We ran Hartree-Fock on a Cuᵢ[0] center in trigonal RaCoO₆At (P312) (27-atom cell) and found that its net spin magnetisation per cell is 1 μ_B and its largest local magnetic moment (spin contribution) is 0.213 μ_B. We ran PBEsol+SOC on Li substituting for Sn in rutile SnO2 (P42/mnm) (1 in 8) and found that its maximum absolute site-resolved orbital moment m_orb is 0.005 μ_B. We ran TM on a Mo_Ru center in cubic RuCuAl (F4̄3m) (6.25% Mo) and found that its largest local magnetic moment (spin contribution) is 0.808 μ_B. When triclinic PtTeSe₄ (P1̄) is calculated with r2SCAN+D3(BJ), the G_H is 16.59 GPa, the Hill Young's modulus E_H is 43.12 GPa and the polycrystalline Poisson's ratio ν (Hill average) is 0.299. We ran DFT-HSE06 on an Al_Ge center (site 6 of 6) in monoclinic Ge₁₁C (C2) (1 in 22) and found that its theoretical maximum gap around the Fermi energy is 0.454 eV and its theoretical HOMO-LUMO gap is 0.000 eV. When the (010) surface of Sc4HfN5 (Immm) (8.9 Å film) is calculated with GAM (remark: doubtful: it includes the strain energy of another functional's geometry), the surface energy is 1.07 J/m2. We ran DFT-r2SCAN on a Pt_Ge[0] center (site 1 of 2) in triclinic platinum digermanide (P1̄) (36-atom cell, Ge-rich) and found that its formation energy is 1.77 eV. When orthorhombic Ga₂Al₃As₃Sb₂ (Imm2) is calculated with DFT-r2SCAN, the theoretical minimum direct energy gap is 1.105 eV. When N substituting for Ge (site 3 of 6) in Sn3Ge3Si (Cm) (16.7% N) is calculated with mBEEF, the mean density of states in a window of roughly ±0.4 eV centred on E_F is 0.168 states/eV per atom. When a Nᵢ[0] center in trigonal PdBiSe (P3m1) (27-atom cell) is calculated with DFT-HSE06, the mean density of states in a window of roughly ±0.4 eV centred on E_F is 0.347 states/eV per atom. When a (110)-oriented tetragonal germanium ditelluride surface (I4̄2d) (8.2 Å film) is calculated with DFT (LDA), the VBM depth below vacuum is 4.44 eV. When hexagonal PtCuZn₃Sn₂ (P6₃/mmc) is calculated with r2SCAN+rVV10, the mean density of states in a window of roughly ±0.4 eV centred on E_F is 0.244 states/eV per atom.